Simulation summary

formula	space group	theory	energy span from the hole-doping limit to the electron-doping limit [eV]
Cu3I2Br	Imm2	derived from HSE06, and from the study of doping limits (r2SCAN, against HSE06's band edges)	0.88
Cs₂PdBr₄ (cesium tetrabromopalladate(II))	P4/mmm, No. 123	derived from HSE06, and from the study of doping limits (r2SCAN+rVV10, against HSE06's band edges)	1.05